K2OsO4 (C2/m) by DFT (r2SCAN) -> ΔE to next VB (same spin) 0.00 eV
SnPd$_{8}$Te$_{2}$ (Cm, monoclinic) by DFT (r2SCAN) -> theoretical energy gap 0.0 eV
AgRhMg$_{6}$ (I4/mmm, tetragonal) by DFT (r2SCAN) -> volume-normalised absorption cross-section of a small spherical particle in water over 400–700 nm 14 μm²/μm³, volume-normalised absorption cross-section of a small spherical particle in water over 700–1350 nm 4.0 μm²/μm³
La2MgRh4As3 (P-4m2) by DFT (r2SCAN) -> reflectivity at 450 nm 50 %, reflectivity at 550 nm 46 %, reflectivity at 633 nm 45 %, reflectivity at 650 nm 45 %